Si at the symmetric tilt GB in hcp Ru with boundary plane (11-21) and tilt axis [1-100], solute coverage of 1.19 nm⁻² by RPBE (remark: the same calculation in r2SCAN missed its lab check) => ΔE$_{seg}$ of the lowest-energy segregation site vs. the most stable bulk Ru site (negative = favourable) -0.71 eV